Calculated properties

amorphous InGaZnO4 of low density (5.53 g/cm³), O atom (bonded to 1 In, 1 Ga and 1 Zn; 2.99 Å from the defect) at interstitial H (charge -1; as H on metal; nearest metals Zn at 1.7 Å, Zn at 1.7 Å, Ga at 3.3 Å, Zn at 3.5 Å and In at 3.7 Å) by r2SCAN (remark: not checked against measurements; a learned potential made the glass; usually not the lowest form at this charge; without the cell's charged background, about 0.2 eV higher per unit of positive charge; with the core hole its sign may differ) → initial-state O 1s core-level binding energy shift relative to the O average in the defect-free film -0.85 eV, initial-state O 1s core-level shift (CLS) from the same atom's binding energy in the pristine structure -0.38 eV